Calculated properties

Ca2U2O7 [P-1] by r2SCAN+U -> energy separation to the next valence band of the same spin 0.20 eV, absolute energy difference between the majority- and minority-spin VBMs 1.26 eV
Sr2Cu2NpSe5 [C2/m, no. 12] by r2SCAN+rVV10 -> energy separation to the next valence band of the same spin 0.01 eV
ZnFeGeO4 [P4122] by r2SCAN+U -> energy separation to the next valence band of the same spin 0.08 eV
KCrOsO6 [P312] by DFT-r2SCAN -> energy separation to the next valence band of the same spin 0.27 eV
Sr2NbMoO6 [C2/m, no. 12] by r2SCAN+U -> energy separation to the next valence band of the same spin 0.30 eV
K6Cu2O5 [C2/m, no. 12] by DFT-r2SCAN -> energy separation to the next valence band of the same spin 0.00 eV
Tl2MnSnTe4 [I-42m, no. 121] by r2SCAN+rVV10 -> energy separation to the next valence band of the same spin 0.40 eV
La2MoO5 [P4/m, no. 83] by r2SCAN+U -> energy separation to the next valence band of the same spin 0.00 eV